Calculated properties

* AbC/AcB structure of antiparallel (AP) bilayer SnSe2, sites lettered from the bottom, anions in capitals, in an applied vertical field D/ε0, positive upward, atoms held fixed: HSE06 on r2SCAN+rVV10 geometries (remark: not checked against measurements) computed E_gap under a -2 V/nm applied field 1.206 eV, computed E_gap under a 0 V/nm applied field 1.318 eV, computed E_gap under a 2 V/nm applied field 1.258 eV
* AbA/CaC/AbA-stacked 3-layer WS2, sites lettered from the bottom, anions in capitals, in an applied vertical field D/ε0, positive upward, atoms held fixed: HSE06 on r2SCAN+rVV10 geometries (remark: not checked against measurements) computed E_gap under a -2 V/nm applied field 1.519 eV, computed E_gap under a 0 V/nm applied field 1.776 eV, computed E_gap under a 2 V/nm applied field 1.518 eV
* 2L H-MoTe2 (parallel, AbA BcB), sites lettered from the bottom, anions in capitals, in an applied vertical field D/ε0, positive upward, atoms held fixed: HSE06 on r2SCAN+rVV10 geometries (remark: not checked against measurements) computed E_gap under a -2 V/nm applied field 1.384 eV, computed E_gap under a 0 V/nm applied field 1.467 eV, computed E_gap under a 2 V/nm applied field 1.284 eV
* H-type WSe2/MoSe2 heterobilayer with AbA/BaB stacking (bottom/top), sites lettered from the bottom, anions in capitals, strained to a common lattice, in an applied vertical field D/ε0, positive upward, atoms held fixed: r2SCAN+rVV10 (remark: not checked against measurements) computed E_gap under a -2 V/nm applied field 1.177 eV, computed E_gap under a -1 V/nm applied field 1.248 eV, computed E_gap under a -0.4 V/nm applied field 1.288 eV, computed E_gap under a 0 V/nm applied field 1.314 eV, computed E_gap under a 0.4 V/nm applied field 1.338 eV, computed E_gap under a 1 V/nm applied field 1.372 eV
* untwisted (0°) InSe bilayer with AbbA BccB interlayer registry, sites lettered from the bottom, anions in capitals, in an applied vertical field D/ε0, positive upward, atoms held fixed: rev-vdW-DF2 (remark: not checked against measurements) computed E_gap under a -2 V/nm applied field 0.928 eV, computed E_gap under a -1 V/nm applied field 0.947 eV, computed E_gap under a -0.4 V/nm applied field 0.953 eV, computed E_gap under a 0 V/nm applied field 0.954 eV, computed E_gap under a 0.4 V/nm applied field 0.954 eV, computed E_gap under a 1 V/nm applied field 0.951 eV
* a 4-layer stack of WSe2 in AbA BcB AbA BcB stacking, sites lettered from the bottom, anions in capitals, in an applied vertical field D/ε0, positive upward, atoms held fixed: HSE06 on r2SCAN+rVV10 geometries (remark: not checked against measurements) computed E_gap under a -2 V/nm applied field 1.369 eV, computed E_gap under a 0 V/nm applied field 1.693 eV, computed E_gap under a 2 V/nm applied field 1.325 eV
* a bilayer of α-In2Se3 (fourfold side up) on α-In2Se3 (fourfold side down) in AbBcA BaCcB stacking, sites lettered from the bottom, anions in capitals, in an applied vertical field D/ε0, positive upward, atoms held fixed: r2SCAN+rVV10 (remark: not checked against measurements) computed E_gap under a -2 V/nm applied field 0.888 eV, computed E_gap under a -1 V/nm applied field 0.977 eV, computed E_gap under a -0.4 V/nm applied field 1.011 eV, computed E_gap under a 0 V/nm applied field 1.020 eV, computed E_gap under a 0.4 V/nm applied field 1.017 eV, computed E_gap under a 1 V/nm applied field 0.991 eV